DFT results

Task: estimate the revTPSS result for In₂Al₃P₄As [R3m].
Answer: calculated lowest direct band-gap energy E_dir 1.828 eV

Task: estimate the PET-OMat-S (machine-learned potential) result for La₄FeCuO₈ [Cmmm] ((010) biaxial strain, ε∥ = +1.6%, ε⊥ = 0).
Answer: energy relative to the unstrained structure 7.531 meV atom⁻¹ and average in-plane stress (σxx + σyy)/2 (tensile > 0) 4.944 GPa

Task: estimate the PBE+D3 result for AlInGa₆P₂As₆ [Cm].
Answer: calculated lowest direct band-gap energy E_dir 0.705 eV

Q: What does rev-vdW-DF2 give for a two-dimensional structure of Sn₂SSe (+1.2% uniaxial strain along the shortest lattice vector)?
A: The energy relative to the unstrained structure is 0.638 meV atom⁻¹ and the uniaxial stress as force per unit width (positive for tension) is 0.406 N/m.

Task: estimate the DFT-LDA result for BaBiO₂Cl [Cmcm] (under biaxial strain of +2% in the (001) plane).
Answer: maximum first-shell bond length around oxygen 2.179 angstrom and ε⊥ (normal to the (001) plane) -0.832 %

Q: What does rev-vdW-DF2 give for a two-dimensional structure of SnGeSe₂?
A: The IP is 4.95 eV.

Task: estimate the GGA-PBEsol result for Si₂CO₆ [C222] (P = 2.5 GPa).
Answer: unit-cell edge length a 4.863 angstrom, lattice constant b 8.098 angstrom, unit cell dimension c 5.242 angstrom, density 2.641 g/cm3, mean nearest-neighbour distance 1.477 angstrom and shortest Si nearest-neighbour distance 1.609 angstrom

Q: What does GGA-PBEsol give for Ga₂PSb [P4̄m2] (P4̄m2 chemical order, 33% hetero-pairs)?
A: The average volume per atom is 24.0 Å³ per atom.

Q: What does GGA-PBE give for WTiO4 [Pmn21]?
A: The unit-cell edge length a is 2.865 angstrom, the lattice constant b is 9.614 angstrom, the unit cell dimension c is 4.812 angstrom, the density is 7.410 g/cm3, the mean nearest-neighbour distance is 1.951 angstrom and the shortest O nearest-neighbour distance is 1.899 angstrom.

Q: What does PBE+D3 give for InB₆P₇ [Fmm2]?
A: The enthalpy of formation is 0.11 eV atom⁻¹.

Task: estimate the SevenNet-l3i5 (machine-learned potential) result for Y₂GaAlO₆ [P6̄m2].
Answer: bulk elastic modulus 166 GPa

Task: estimate the GGA-PBEsol result for BaSrHfSnO₆ [P4₂/mmc].
Answer: effective mass of electrons 0.35 m_e